First-principles data

RPBE-D3//r2SCAN+rVV10 predicts that SiH₂Cl₂ on an initially clean, non-crystalline Al₂O₃ surface (coverage 0.90 per nm², reacted: split into SiH2Cl (on O) and Cl (on Al), 1 Si-Cl bond opened) (remark: not checked against measurements; one small patch, and a learned potential made the glass; other products may be lower) has an adsorption energy of the reacted state relative to the gas-phase molecule (negative if exothermic) of -2.23 eV. BEEF-vdW on rev-vdW-DF2 geometries predicts that an ordered monolayer of the sulfonic acid C12H26O3S (R-SO3H → RSO3* + H*, R = dodecyl, H* on a surface anion) on bare rutile SnO2(110) (4.66 molecules per nm², 2 per cell) (remark: this kind of calculation missed its lab check; sensitive to the slab's thickness; such changes were mostly too negative; not every molecule is bonded to the surface) has a work function change upon coating (vacuum level shift, no band bending) of -1.14 eV. r2SCAN+rVV10 gives the band of the O-H stretch of weakly hydrogen-bonded OH bonded to Si (one mode per cell) at the reacting site after the step O-H* + Hf(MeCp)2Me(OMe) → O-Hf(MeCp)2Me* + MeOH on OH-terminated α-cristobalite SiO₂(101) with 4.9 single Si-OH groups per nm² (1.6 nm² cell) (remark: not checked against measurements; the product may have lower forms) an IR intensity per cell with the field normal to the surface of 15 km/mol. optB88-vdW//rev-vdW-DF2 predicts that CH₂CH(ads) → C₂H₂(ads) + H(ads) on Al-terminated NiAl(100) (remark: the same calculation in rev-vdW-DF2 missed its lab check) has a reaction barrier measured from the adsorbed reactant of 0.52 eV. ωB97M-V/SMD//B3LYP-D4 predicts that the reaction between HCl and Al(OH)₂(NHAlCl₂(H₂O))(H₂O) in water yielding Al(OH)₂(NH₂)(H₂O) and AlCl₃(H₂O) (undissociated molecules at 1 mol/L in pure water, no explicit solvent) (remark: checked against only a few measurements) has a Gibbs free energy of reaction at 25 °C of -53.7 kJ mol⁻¹ and a reaction electronic energy of -46.2 kJ mol⁻¹. r2SCAN+rVV10//rev-vdW-DF2 gives the reaction SiH(CH3)3* → SiH(CH3)2* + CH3* on Mo(110) precovered with 2.9 (CH3)3CN per nm² (1.75 nm² cell) (remark: the same calculation in rev-vdW-DF2 missed its lab check on clean surfaces' barriers; only an estimate, as no saddle converged) a reaction barrier measured from the adsorbed reactant of 0.78 eV and an apparent activation energy relative to the gas-phase reactant of 0.36 eV. r2SCAN on r2SCAN+rVV10 geometries predicts that a surface Ga atom (bonded to 3 O, and to N of the adsorbate; 1.1 Å below the adsorbate-free surface's top heavy atom) beside intact adsorbed SiH2(NEt2)2 on OH-terminated amorphous InGaZnO₄ (6.9 OH nm⁻²) (coverage 0.43 per nm²) (remark: one small patch, and a learned potential made the glass; the surface is metastable, as it has a lower form; at best metastable, as a reacted form is lower; a bond of the surface opens) has a Bader charge on Ga in the ground state of 1.84 e and a q_Bader(Ga) with the core hole (hole charge included) of 2.21 e. r2SCAN+rVV10 on rescaled r2SCAN geometries predicts that the V_Al–S complex in Al₃Ni₂ (space group #164) (the lowest of the inequivalent Al sites, S next to 5 Ni and 6 Al, including the vacancy's formation, S taken from S2 gas, removed Al referred to the pure element) (remark: not checked against measurements) has a heat of solution without zero-point correction of 0.77 eV and an impurity solution energy after r2SCAN zero-point correction of 0.78 eV.